hexagonal TaN (tantalum mononitride) [P6̄m2], Hf solute, rich limits set by the pure elements or spontaneous vacancies, ignoring other compounds | r2SCAN meta-GGA (remark: this method missed its lab check) | equilibrium activation energy of diffusion by Ta vacancies, from its most stable site (Ta-rich): 7.24 eV | equilibrium activation energy of diffusion by Ta vacancies, from its most stable site (N-rich): 4.58 eV